Formula	Space group	Functional	Result
tetragonal GaTiSbO₆	P4₂nm	DFT (r2SCAN)	average volume of gallium atoms by Bader partitioning 7.0 Å³; average volume of titanium atoms by Bader partitioning 6.8 Å³; average volume of antimony atoms by Bader partitioning 8.8 Å³; average volume of oxygen atoms by Bader partitioning 12.2 Å³
tetragonal La₂ScAl₂	P4/mbm	DFT (r2SCAN)	average volume of lanthanum atoms by Bader partitioning 27.4 Å³; average volume of scandium atoms by Bader partitioning 22.2 Å³; average volume of aluminum atoms by Bader partitioning 33.2 Å³
trigonal NaMgRuCl₆	P3̄1c	DFT (r2SCAN)	average volume of sodium atoms by Bader partitioning 9.5 Å³; average volume of magnesium atoms by Bader partitioning 5.5 Å³; average volume of ruthenium atoms by Bader partitioning 13.5 Å³; average volume of chlorine atoms by Bader partitioning 29.8 Å³
rhombohedral Mg₃Zn₈Ga	R3m	DFT (r2SCAN)	average volume of magnesium atoms by Bader partitioning 6.6 Å³; average volume of zinc atoms by Bader partitioning 19.0 Å³; average volume of gallium atoms by Bader partitioning 21.0 Å³
monoclinic Cs₂RbGaO₃	C2/m	DFT (r2SCAN)	average volume of cesium atoms by Bader partitioning 33.1 Å³; average volume of rubidium atoms by Bader partitioning 25.9 Å³; average volume of gallium atoms by Bader partitioning 9.7 Å³; average volume of oxygen atoms by Bader partitioning 18.3 Å³
rhombohedral Zr₂Ta₃Fe	R3̄m	DFT (r2SCAN)	average volume of zirconium atoms by Bader partitioning 15.8 Å³; average volume of tantalum atoms by Bader partitioning 20.8 Å³; average volume of iron atoms by Bader partitioning 18.4 Å³
monoclinic Rb₃Y₂InS₆	C2/m	r2SCAN+rVV10	average volume of rubidium atoms by Bader partitioning 26.9 Å³; average volume of yttrium atoms by Bader partitioning 14.6 Å³; average volume of indium atoms by Bader partitioning 15.8 Å³; average volume of sulfur atoms by Bader partitioning 31.9 Å³
rhombohedral C₉H₂₇Ge₄	R3̄	r2SCAN+rVV10	average volume of germanium atoms by Bader partitioning 17.3 Å³; average volume of carbon atoms by Bader partitioning 13.1 Å³; average volume of hydrogen atoms by Bader partitioning 7.4 Å³
tetragonal Zr₈CuAl₂	P4/mmm	DFT (r2SCAN)	average volume of zirconium atoms by Bader partitioning 20.0 Å³; average volume of copper atoms by Bader partitioning 24.6 Å³; average volume of aluminum atoms by Bader partitioning 23.6 Å³
tetragonal Sr₂Ag₇In	P4̄m2	DFT (r2SCAN)	average volume of strontium atoms by Bader partitioning 20.5 Å³; average volume of silver atoms by Bader partitioning 24.5 Å³; average volume of indium atoms by Bader partitioning 24.4 Å³
cubic YPd₂Sb	Fm3̄m	DFT (r2SCAN)	average volume of yttrium atoms by Bader partitioning 14.2 Å³; average volume of palladium atoms by Bader partitioning 20.0 Å³; average volume of antimony atoms by Bader partitioning 23.5 Å³
tetragonal La₃NiAl	P4₂/mnm	DFT (r2SCAN)	average volume of lanthanum atoms by Bader partitioning 28.7 Å³; average volume of nickel atoms by Bader partitioning 20.0 Å³; average volume of aluminum atoms by Bader partitioning 29.8 Å³
cubic Ca₃Pt₄Ga₄	I4̄3m	DFT (r2SCAN)	average volume of calcium atoms by Bader partitioning 15.1 Å³; average volume of platinum atoms by Bader partitioning 27.6 Å³; average volume of gallium atoms by Bader partitioning 18.2 Å³
monoclinic PdPt₂Te₄	C2/m	DFT (r2SCAN)	average volume of palladium atoms by Bader partitioning 18.3 Å³; average volume of platinum atoms by Bader partitioning 20.8 Å³; average volume of tellurium atoms by Bader partitioning 27.3 Å³
trigonal Ba₂AgSn₆	P3̄m1	DFT (r2SCAN)	average volume of barium atoms by Bader partitioning 28.3 Å³; average volume of silver atoms by Bader partitioning 23.9 Å³; average volume of tin atoms by Bader partitioning 31.1 Å³
CoNi2B	Cmcm	DFT (r2SCAN)	average volume of cobalt atoms by Bader partitioning 10.0 Å³; average volume of nickel atoms by Bader partitioning 10.0 Å³; average volume of boron atoms by Bader partitioning 7.0 Å³
orthorhombic Sr₃Pt₂Zn₃	Cmcm	DFT (r2SCAN)	average volume of strontium atoms by Bader partitioning 20.8 Å³; average volume of platinum atoms by Bader partitioning 31.5 Å³; average volume of zinc atoms by Bader partitioning 23.8 Å³
Sc5Ga3	P63/mcm	DFT (r2SCAN)	average volume of scandium atoms by Bader partitioning 13.9 Å³; average volume of gallium atoms by Bader partitioning 32.9 Å³
PdSeI2	P-1	r2SCAN+rVV10	average volume of palladium atoms by Bader partitioning 19.0 Å³; average volume of selenium atoms by Bader partitioning 23.9 Å³; average volume of iodine atoms by Bader partitioning 38.8 Å³
Rb2KNiF6	I4/mmm	r2SCAN+U	average volume of rubidium atoms by Bader partitioning 25.9 Å³; average volume of potassium atoms by Bader partitioning 17.0 Å³; average volume of nickel atoms by Bader partitioning 6.9 Å³; average volume of fluorine atoms by Bader partitioning 15.0 Å³
monoclinic MnPa₂Se₆	P2₁/c	DFT (r2SCAN)	average volume of manganese atoms by Bader partitioning 11.2 Å³; average volume of protactinium atoms by Bader partitioning 19.8 Å³; average volume of selenium atoms by Bader partitioning 27.4 Å³
orthorhombic LaCo₂PN	Cmcm	DFT (r2SCAN)	average volume of lanthanum atoms by Bader partitioning 17.8 Å³; average volume of cobalt atoms by Bader partitioning 11.2 Å³; average volume of phosphorus atoms by Bader partitioning 16.7 Å³; average volume of nitrogen atoms by Bader partitioning 11.8 Å³
orthorhombic MnAsO₄	Cmmm	r2SCAN+U	average volume of manganese atoms by Bader partitioning 7.8 Å³; average volume of arsenic atoms by Bader partitioning 6.0 Å³; average volume of oxygen atoms by Bader partitioning 11.7 Å³
orthorhombic Hg₂CdS₃	Cmc2₁	r2SCAN+rVV10	average volume of mercury atoms by Bader partitioning 25.1 Å³; average volume of cadmium atoms by Bader partitioning 20.5 Å³; average volume of sulfur atoms by Bader partitioning 27.2 Å³
monoclinic Ba₃Y₄Te₈	C2/m	r2SCAN+rVV10	average volume of barium atoms by Bader partitioning 26.9 Å³; average volume of yttrium atoms by Bader partitioning 18.5 Å³; average volume of tellurium atoms by Bader partitioning 49.1 Å³
orthorhombic ErPdGa	Pnma	DFT (r2SCAN)	average volume of erbium atoms by Bader partitioning 15.9 Å³; average volume of palladium atoms by Bader partitioning 23.3 Å³; average volume of gallium atoms by Bader partitioning 17.8 Å³
monoclinic InI₃	C2/c	r2SCAN+rVV10	average volume of indium atoms by Bader partitioning 19.8 Å³; average volume of iodine atoms by Bader partitioning 51.0 Å³
monoclinic Ir₂Al₉	P2₁/c	DFT (r2SCAN)	average volume of iridium atoms by Bader partitioning 41.0 Å³; average volume of aluminum atoms by Bader partitioning 10.6 Å³
orthorhombic Fr₂PuO₃	Cmc2₁	r2SCAN+U	average volume of francium atoms by Bader partitioning 38.5 Å³; average volume of plutonium atoms by Bader partitioning 18.9 Å³; average volume of oxygen atoms by Bader partitioning 18.1 Å³
monoclinic Fe₂RuI₈	C2/m	r2SCAN+U+rVV10	average volume of iron atoms by Bader partitioning 14.1 Å³; average volume of ruthenium atoms by Bader partitioning 16.9 Å³; average volume of iodine atoms by Bader partitioning 43.7 Å³
orthorhombic SrCaGaSn	Amm2	DFT (r2SCAN)	average volume of strontium atoms by Bader partitioning 22.0 Å³; average volume of calcium atoms by Bader partitioning 16.9 Å³; average volume of gallium atoms by Bader partitioning 38.1 Å³; average volume of tin atoms by Bader partitioning 45.9 Å³
tetragonal NaPu₂F₆	I4/mmm	r2SCAN+U	average volume of sodium atoms by Bader partitioning 8.6 Å³; average volume of plutonium atoms by Bader partitioning 19.9 Å³; average volume of fluorine atoms by Bader partitioning 15.0 Å³